Simulation summary

Task: estimate the MS1 result for the (010) face of Fe₂Co₂Al₇ in C2/m, #12 (11.1 Å slab) (remark: doubtful: it includes the strain energy of another functional's geometry).
Answer: surface energy 2.06 J/m²